First-principles data

## K3Cl2I in P-3m1, (11-20) surface, 4.6 Å film
r2SCAN+D3(BJ) results
conduction band minimum below the vacuum level: 1.12 eV

## RhPCl2, Te substituting for P in a sheet, 1 in 9
AM05 results
remark: doubtful
conduction band minimum below the vacuum level: 5.44 eV

## tetragonal SrB2C2 in I4/mcm, (100) slab, 10.8 Å thin film
DFT-PBEsol results
conduction band minimum below the vacuum level: 3.50 eV

## orthorhombic Cu2CdSiS2Se2 in Fmm2, (110) slab, 5.5 Å thin film
BEEF-vdW results
conduction band minimum below the vacuum level: 4.84 eV